Calculations on Sc3Au2Al3Zn (Cm) with DFT-PBEsol yield a formation energy of -0.7 eV per atom.
With r2SCAN+SOC, we obtain for Y5IrZn4 (P4/mmm) (remark: doubtful: it includes the strain energy of another functional's geometry) a formation energy of -0.5 eV per atom.
Calculations on ordered Ga0.25Al0.75As0.5Sb0.5 (P3m1) with DFT (r2SCAN) yield a formation energy of -0.4 eV per atom.
Calculations on ordered CaRhSi0.5Ge0.5N (P21/m) with DFT-PBEsol yield a formation energy of -0.9 eV per atom.
With DFT (r2SCAN), we obtain for Na2Li2CaBi2 (R-3m) a formation energy of -0.7 eV per atom.
With DFT (r2SCAN), we obtain for CoSn8 (P-62m) a formation energy of 0.2 eV per atom.
With DFT-PBEsol, we obtain for AgZnHgGaS2Se2 (Cm) a formation energy of -0.4 eV per atom.
With r2SCAN-L, we obtain for Ag2Cu7 (R-3) (remark: doubtful: it includes the strain energy of another functional's geometry) a formation energy of 0.1 eV per atom.